Computed values

Within r²SCAN on r²SCAN+rVV10 geometries, reacted SiF2 (turned into F2HOSi (with OH from the slab, on Si)) on (101)-oriented α-cristobalite SiO$_{2}$ with a single-silanol surface concentration of 4.9 × 10¹⁴ cm⁻² (surface concentration Γ = 0.61 nm⁻²) (remark: other products may be lower) is found to have an adsorbate-induced vacuum level shift relative to the adsorbate-free surface of 0.13 eV.

Intact adsorbed MoO2Cl2 on fluorinated monoclinic HfO2(001), with 7.6 bridging F per nm² (coverage 0.95 per nm²) was studied in r²SCAN on r²SCAN+rVV10 geometries (remark: one of several forms of this termination; the surface is metastable, as it has a lower form; partly dissociated, with a bond stretched by over 18%), where its adsorbate-induced vacuum level shift relative to the adsorbate-free surface equals 0.28 eV.